TiTaAl4 (space group Amm2), (010) surface, 3.9 Å film; PBEsol; mean NN distance: 2.731 Å; vertical distance between the film's topmost and bottommost nuclei: 2.091 Å; shortest interatomic distance d_min: 2.637 Å
In2Ga2P3As (space group R3m), neutral In vacancy (next to 4 P), 32-atom cell; r2SCAN+D3(BJ) (remark: doubtful: the moment doesn't fit the electron count, so bands are partly filled on this k-mesh); net spin magnetic moment per cell: 0.734 μB; maximum site-projected spin moment: 0.161 μB